Within ωB97X-D3(BJ), gaseous Nb(vinyl)Cl4⁺ (doublet, rearranged, cation of: tetrachloro(vinyl)niobium) is found to have a vibrational zero-point energy of 1.338 eV. Within ωB97X-D3(BJ), gaseous ZnCl(dmp)⁺ (doublet, cation of: chloro(3-dimethylaminopropyl)zinc) is found to have a vibrational zero-point energy of 4.604 eV. Within ωB97X-D3(BJ), gaseous SnMe2(OMe)⁺ (singlet, cation of: methoxodimethyltin) is found to have a vibrational zero-point energy of 3.126 eV. Within ωB97X-D3(BJ), gaseous RuBr(CO)2⁺ (singlet, cation of: bromodicarbonylruthenium) is found to have a vibrational zero-point energy of 0.497 eV, a harmonic wavenumber of the lowest-frequency vibration of 78 cm⁻¹ and an ω_max (harmonic) of 2275 cm⁻¹. gaseous InMe(iPr) (name: isopropyl(methyl)indium) was studied in ωB97X-D3(BJ), where its vibrational zero-point energy equals 3.469 eV. Within ωB97X-D3(BJ), gaseous Ru(O2CH)⁻ (quintet, anion of: (formato)ruthenium) is found to have a vibrational zero-point energy of 0.612 eV, a harmonic wavenumber of the lowest-frequency vibration of 135 cm⁻¹ and an ω_max (harmonic) of 2890 cm⁻¹. Within ωB97X-D3(BJ), gaseous BCl2(O2CH)⁻ (doublet, anion of: dichloro(formato)borane) is found to have a vibrational zero-point energy of 0.793 eV, a harmonic wavenumber of the lowest-frequency vibration of 164 cm⁻¹ and an ω_max (harmonic) of 2989 cm⁻¹. gaseous Mo(EtCp)(CO)2⁻ (singlet, anion of: dicarbonyl(ethylcyclopentadienyl)molybdenum) was studied in ωB97X-D3(BJ), where its vibrational zero-point energy equals 4.337 eV. gaseous SiMe(NCO) (name: (isocyanato)(methyl)silicon) was studied in ωB97X-D3(BJ), where its vibrational zero-point energy equals 1.352 eV, its harmonic wavenumber of the lowest-frequency vibration equals 82 cm⁻¹ and its ω_max (harmonic) equals 3149 cm⁻¹. Within ωB97X-D3(BJ), gaseous Ru(EtCp)(CO)⁺ (singlet, cation of: carbonyl(ethylcyclopentadienyl)ruthenium) is found to have a vibrational zero-point energy of 4.110 eV. Within ωB97X-D3(BJ), gaseous Co(CO)2(NO)(N2)⁻ (doublet, in loosely held pieces, anion of: dicarbonyl(dinitrogen)(nitrosyl)cobalt) is found to have a vibrational zero-point energy of 0.787 eV. Within ωB97X-D3(BJ), gaseous SiHBrI2⁻ (doublet, anion of: bromodiiodosilane) is found to have a vibrational zero-point energy of 0.294 eV, a harmonic wavenumber of the lowest-frequency vibration of 47 cm⁻¹ and an ω_max (harmonic) of 2186 cm⁻¹.